formula  space group  system  functional  result
ScPtAg2  No. 123  -  r2SCAN  ρ_calc 10.86 g/cm³; average nearest-neighbour interatomic distance 2.768 Å; lattice constant a 3.914 Å; c-axis lattice parameter 4.547 Å; mean bond length between the Ag site and its 12 nearest neighbours 2.923 Å
Hf6MnAsP  No. 174  collinear AFM, moments changing sign from one (10-10) plane to the next  PBEsol  ρ_calc 12.74 g/cm³; average nearest-neighbour interatomic distance 2.657 Å
TaWNiAl5  Pmm2  -  r2SCAN  ρ_calc 7.897 g/cm³; average nearest-neighbour interatomic distance 2.631 Å; lattice constant a 3.691 Å; length of lattice vector b 3.751 Å; c-axis lattice parameter 8.480 Å; mean bond length between the W site and its 12 nearest neighbours 2.746 Å
Sr3Cd2SnGe  No. 12  -  r2SCAN  ρ_calc 5.012 g/cm³; average nearest-neighbour interatomic distance 3.014 Å; lattice constant a 6.745 Å; length of lattice vector b 19.81 Å; c-axis lattice parameter 6.740 Å; lattice angle β of the conventional cell 92.34 deg